DFT results

* monoclinic HfO2 [P21/c], Fe on Hf's site, net spin 5 μB at charge +1 and 4 μB at charge 0: r2SCAN (remark: the spin is unsure; one charge would lose its carrier to a band; the host also self-traps holes; such energies were too low in their lab check) vertical photoionisation energy for hole release from charge state +1 0.90 eV